Computed values

crystalline IrTa on ZrO₂, interfacial oxygen 2 nm⁻² by DFT (r2SCAN) (remark: a learned potential made the glass) => work function of the separated electrode 4.769 eV, unrelaxed Wad 3.728 J/m^2